Simulation summary

compound	system	theory	remark	result
amorphous In-Ga-Zn-O (In:Ga:Zn = 1:3:2)	O atom (bonded to 1 In and 2 Ga at 1.84 to 2.11 Å), defect-free, quenched sample 5	r2SCAN meta-GGA	such values missed their lab check; a learned potential made the glass	quadrupole coupling C_Q of ¹⁷O 5.41 MHz; field-gradient asymmetry η 0.50
amorphous In-Ga-Zn-O (In:Ga:Zn = 10:1:1)	O atom (bonded to 3 In; to 4 In without the defect; 2.55 Å from the defect) at interstitial H (charge +1; as a hydroxyl; nearest metals In at 2.5 Å, In at 2.6 Å, In at 2.7 Å, In at 2.9 Å and In at 3.1 Å)	r2SCAN meta-GGA	such values missed their lab check; a learned potential made the glass; includes a lasting rearrangement of the glass	quadrupole coupling C_Q of ¹⁷O 4.18 MHz; field-gradient asymmetry η 0.71
amorphous indium zinc oxide with an atomic In:Zn ratio of 1:3	O atom (bonded to 1 In and 3 Zn; 2.88 Å from the defect) at interstitial H (charge -1; as H on metal; nearest metals Zn at 1.6 Å, Zn at 1.7 Å, Zn at 2.6 Å, Zn at 2.6 Å and Zn at 2.8 Å)	HSE06 on r²SCAN geometries	such values missed their lab check; a learned potential made the glass; usually not the lowest form at this charge; includes a lasting rearrangement of the glass	quadrupole coupling C_Q of ¹⁷O 1.40 MHz
amorphous In-Ga-Zn-O (In:Ga:Zn = 3:1:1)	O atom (bonded to 4 In at 2.13 to 2.35 Å), defect-free, quenched sample 1	r2SCAN meta-GGA	such values missed their lab check; a learned potential made the glass	quadrupole coupling C_Q of ¹⁷O 3.44 MHz; field-gradient asymmetry η 0.81
amorphous InGaZnO4 (cooled at 270 K/ps)	O atom (bonded to 2 In and 1 Zn; 3.43 Å from the defect) at interstitial H (charge -1; as a hydroxyl; nearest metals In at 2.6 Å, In at 2.7 Å, Ga at 2.8 Å, In at 2.8 Å and In at 3.0 Å)	HSE06 on r²SCAN geometries	such values missed their lab check; a learned potential made the glass; metals trap two of the electrons, and in HSE06 such forms are almost never as stable as charge +1; includes a lasting rearrangement of the glass	quadrupole coupling C_Q of ¹⁷O 5.10 MHz
amorphous In-Ga-Zn oxide (In:Ga:Zn = 2:3:1)	O atom (bonded to 1 In and 2 Ga; 2.76 Å from the defect) at an O vacancy holding one H (charge +1; as H on metal; the missing O was bonded to 1 In and 2 Ga; nearest metals Ga at 1.7 Å, In at 2.0 Å, Ga at 2.8 Å, Ga at 2.9 Å and Ga at 3.3 Å)	LAK on r²SCAN geometries	such values missed their lab check; a learned potential made the glass	quadrupole coupling C_Q of ¹⁷O 4.42 MHz
amorphous In-Ga-Zn-O (In:Ga:Zn = 1:2:1)	O atom (bonded to 1 In and 2 Ga; 2.53 Å from the defect) at interstitial H (charge -1; as H on metal; nearest metals Ga at 1.5 Å, Ga at 2.7 Å, In at 2.8 Å, Ga at 3.0 Å and Ga at 3.0 Å)	LAK on r²SCAN geometries	such values missed their lab check; a learned potential made the glass; usually not the lowest form at this charge; includes a lasting rearrangement of the glass	quadrupole coupling C_Q of ¹⁷O 6.31 MHz
amorphous In-Ga-Zn oxide (In:Ga:Zn = 2:1:1)	O atom (bonded to 3 In and 1 Ga; to 2 In and 1 Ga without the defect; 2.71 Å from the defect) at interstitial H (charge -1; as a hydroxyl; nearest metals Ga at 2.5 Å, Ga at 2.6 Å, In at 2.7 Å, In at 2.7 Å and In at 2.8 Å)	LAK on r²SCAN geometries	such values missed their lab check; a learned potential made the glass; metals trap two of the electrons, and in HSE06 such forms are almost never as stable as charge +1; includes a lasting rearrangement of the glass	quadrupole coupling C_Q of ¹⁷O -2.19 MHz
amorphous In-Ga oxide (In:Ga = 1:1)	O atom (bonded to 3 In and 1 Ga at 1.86 to 2.31 Å), defect-free, quenched sample 2	LAK on r²SCAN geometries	such values missed their lab check; a learned potential made the glass	quadrupole coupling C_Q of ¹⁷O -1.68 MHz
amorphous gallium zinc oxide with an atomic Ga:Zn ratio of 1:5	O atom (bonded to 1 Ga and 2 Zn; 3.35 Å from the defect) at interstitial H (charge -1; as a hydroxyl; nearest metals Zn at 2.3 Å, Zn at 2.4 Å, Ga at 2.5 Å, Zn at 2.5 Å and Zn at 2.6 Å)	HSE06 on r²SCAN geometries	such values missed their lab check; a learned potential made the glass; it may ionize in a larger cell; metals trap two of the electrons, and in HSE06 such forms are almost never as stable as charge +1; includes a lasting rearrangement of the glass; the sign means little, as η is near 1	quadrupole coupling C_Q of ¹⁷O 3.65 MHz
amorphous In-Ga-Zn-O (In:Ga:Zn = 4:2:3)	O atom (bonded to 2 In and 2 Zn; to 2 In and 1 Zn without the defect; 3.38 Å from the defect) at an O vacancy (charge +2; the missing O was bonded to 2 In, 1 Ga and 1 Zn; nearest metals In at 2.0 Å, Zn at 2.3 Å, Ga at 2.3 Å, In at 2.7 Å and In at 3.4 Å)	r2SCAN meta-GGA	such values missed their lab check; a learned potential made the glass; the structure isn't a minimum in HSE06	quadrupole coupling C_Q of ¹⁷O 2.67 MHz; field-gradient asymmetry η 0.78
amorphous In-Ga-Zn oxide (In:Ga:Zn = 2:1:3)	O atom (bonded to 2 In and 1 Ga at 1.82 to 2.29 Å), defect-free, quenched sample 2	r2SCAN meta-GGA	such values missed their lab check; a learned potential made the glass	quadrupole coupling C_Q of ¹⁷O 5.00 MHz; field-gradient asymmetry η 0.25
amorphous In-Ga-Zn-O (In:Ga:Zn = 1:1:2)	O atom (bonded to 2 Ga and 1 Zn; 3.22 Å from the defect) at interstitial H (charge +1; as a hydroxyl; nearest metals Zn at 2.5 Å, Zn at 2.6 Å, Zn at 2.6 Å, Zn at 2.9 Å and Zn at 3.0 Å)	LAK on r²SCAN geometries	such values missed their lab check; a learned potential made the glass; includes a lasting rearrangement of the glass	quadrupole coupling C_Q of ¹⁷O 5.83 MHz
amorphous In-Ga-Zn-O (In:Ga:Zn = 3:1:2)	O atom (bonded to 1 In and 2 Ga; to 1 In and 3 Ga without the defect; 2.14 Å from the defect) at an O vacancy holding two H (charge +2; as one H on metal and a hydroxyl; the missing O was bonded to 2 In and 1 Ga; nearest metals In at 2.1 Å, In at 2.4 Å, Ga at 2.4 Å, Ga at 3.2 Å and Zn at 3.5 Å)	HSE06 on r²SCAN geometries	such values missed their lab check; a learned potential made the glass	quadrupole coupling C_Q of ¹⁷O 3.68 MHz
amorphous In-Ga-Zn-O (In:Ga:Zn = 2:1:2)	O atom (bonded to 1 In, 1 Ga and 2 Zn; to 1 Ga and 2 Zn without the defect; 2.64 Å from the defect) at interstitial H (charge -1; as H on metal; nearest metals Zn at 1.8 Å, In at 1.8 Å, Zn at 3.0 Å, Ga at 3.0 Å and In at 3.0 Å)	LAK on r²SCAN geometries	such values missed their lab check; a learned potential made the glass; usually not the lowest form at this charge; includes a lasting rearrangement of the glass; the sign means little, as η is near 1	quadrupole coupling C_Q of ¹⁷O 3.73 MHz
amorphous indium zinc oxide with an atomic In:Zn ratio of 1:5	O atom (neighbours Zn at 1.90 Å (which has 4 O), Zn at 2.00 Å (4 O), Zn at 2.00 Å (3 O), In at 2.37 Å (6 O); 3.14 Å from the defect) at interstitial H (charge -1; as H on metal; nearest metals Zn at 1.7 Å, Zn at 1.9 Å, Zn at 2.3 Å, Zn at 2.6 Å and Zn at 3.1 Å)	LAK on r²SCAN geometries	such values missed their lab check; a learned potential made the glass; usually not the lowest form at this charge	quadrupole coupling C_Q of ¹⁷O 5.13 MHz; field-gradient asymmetry η 0.25
amorphous Ga2O3 (a-Ga2O3)	O atom (bonded to 3 Ga at 1.87 to 1.92 Å), defect-free, quenched sample 4	LAK on r²SCAN geometries	such values missed their lab check; a learned potential made the glass	quadrupole coupling C_Q of ¹⁷O 4.78 MHz
amorphous In-Ga-Zn oxide (In:Ga:Zn = 5:1:3)	O atom (bonded to 3 In and 1 Zn at 1.96 to 2.28 Å), defect-free, quenched sample 2	HSE06 on r²SCAN geometries	such values missed their lab check; a learned potential made the glass	quadrupole coupling C_Q of ¹⁷O -1.48 MHz
amorphous indium gallium oxide with an atomic In:Ga ratio of 1:5	O atom (bonded to 3 Ga; 3.21 Å from the defect) at interstitial H (charge -1; as a hydroxyl; nearest metals Ga at 2.6 Å, Ga at 2.6 Å, Ga at 2.7 Å, Ga at 2.8 Å and Ga at 2.8 Å)	HSE06 on r²SCAN geometries	such values missed their lab check; a learned potential made the glass; metals trap two of the electrons, and in HSE06 such forms are almost never as stable as charge +1; includes a lasting rearrangement of the glass	quadrupole coupling C_Q of ¹⁷O 4.83 MHz
amorphous In-Ga oxide (In:Ga = 3:1)	O atom (bonded to 3 In and 1 Ga; 3.97 Å from the defect) at interstitial H (charge +1; as a hydroxyl; nearest metals In at 2.5 Å, In at 2.7 Å, In at 2.7 Å, In at 2.9 Å and In at 3.0 Å)	LAK on r²SCAN geometries	such values missed their lab check; a learned potential made the glass; includes a lasting rearrangement of the glass	quadrupole coupling C_Q of ¹⁷O 2.02 MHz
amorphous In-Ga-Zn-O (In:Ga:Zn = 5:1:6)	O atom (bonded to 2 In and 2 Zn; 2.52 Å from the defect) at an O vacancy (charge 0; the missing O was bonded to 2 In and 2 Zn; nearest metals In at 1.6 Å, Zn at 1.8 Å, Zn at 2.1 Å, In at 2.3 Å and Ga at 3.7 Å)	r2SCAN meta-GGA	such values missed their lab check; a learned potential made the glass	quadrupole coupling C_Q of ¹⁷O -2.49 MHz; field-gradient asymmetry η 0.64
amorphous indium gallium oxide with an atomic In:Ga ratio of 1:2	O atom (bonded to 3 Ga at 1.83 to 1.89 Å), defect-free, quenched sample 2	r2SCAN meta-GGA	such values missed their lab check; a learned potential made the glass	quadrupole coupling C_Q of ¹⁷O 5.54 MHz; field-gradient asymmetry η 0.35
amorphous In-Ga-Zn-O (In:Ga:Zn = 1:4:1)	O atom (bonded to 2 In and 1 Ga; 3.88 Å from the defect) at interstitial H (charge -1; as a hydroxyl; nearest metals Ga at 2.4 Å, Ga at 2.4 Å, Ga at 2.5 Å, In at 2.7 Å and In at 2.9 Å)	HSE06 on r²SCAN geometries	such values missed their lab check; a learned potential made the glass; metals trap two of the electrons, and in HSE06 such forms are almost never as stable as charge +1; includes a lasting rearrangement of the glass; the sign means little, as η is near 1	quadrupole coupling C_Q of ¹⁷O -5.47 MHz
amorphous In-Ga-Zn-O (In:Ga:Zn = 1:1:4)	O atom (bonded to 1 Ga and 3 Zn at 1.78 to 2.38 Å), defect-free, quenched sample 3	LAK on r²SCAN geometries	such values missed their lab check; a learned potential made the glass	quadrupole coupling C_Q of ¹⁷O -4.31 MHz